{"compound": "orthorhombic Mg1 Ni1 O2", "space_group": "Pmmm", "method": "N12", "net magnetic moment μ [Bohr magnetons per atom]": 0.00}
{"compound": "trigonal Al2 Co1 Cu1 Ni1", "space_group": "P3m1", "method": "DFT-LDA", "calculated Eg [eV]": 0.00}
{"compound": "monoclinic Ge2 Pb1 Si1", "space_group": "C2/m", "system": "ε_[010] = +2%, uniaxial", "method": "r2SCAN meta-GGA", "remark": "without LO-TO splitting", "maximum zone-center phonon frequency (no LO-TO splitting) [1/cm]": 372}
{"compound": "cubic Co1 Cu7", "space_group": "Fm-3m", "method": "DFT (PBEsol)", "remark": "not the ground state", "bulk modulus B0 [GPa]": 172}
{"compound": "hexagonal K1 S1", "space_group": "P-6m2", "method": "TASK", "calculated lowest direct bandgap [eV]": 2.903}
{"compound": "orthorhombic Ga1 Ti1 V6", "space_group": "Amm2", "system": "in the TiNb6Ga lattice", "method": "r2SCAN meta-GGA", "mean nearest-neighbor separation [angstrom]": 2.726, "⟨dNN⟩ (V site, 14-fold coordination) [angstrom]": 3.010}
{"compound": "CaMg2AsP", "space_group": "P3m1", "system": "1 + 1 superlattice", "method": "r2SCAN meta-GGA", "E_f [eV/atom]": -1.14}
{"compound": "ZrTiNi", "space_group": "P4/nmm", "method": "HSE03", "electronic density of states near the Fermi level (within about 0.2 eV) [states/eV per atom]": 0.770}
{"compound": "LuMoO4Cl", "space_group": "P-1", "system": "+2% biaxial strain in the (001) plane", "method": "DFT (PBEsol)", "cell volume per atom [Å3/atom]": 16.9}
{"compound": "Sc4HfTiCo6", "space_group": "I4/mmm", "method": "vdW-DF2", "remark": "doubtful: it includes the strain energy of another functional's geometry", "E_f [eV/atom]": -0.47}
{"compound": "rhombohedral Al1 As4 In4 P1", "space_group": "R3m", "method": "r2SCAN meta-GGA", "effective mass of electrons [m0]": 0.05}
{"compound": "tetragonal Al3 Ge3 Nb2 Ni4", "space_group": "I4/mmm", "method": "MACE-MPA-0 (machine-learned potential)", "remark": "without LO-TO splitting", "maximum zone-center phonon frequency (no LO-TO splitting) [1/cm]": 304}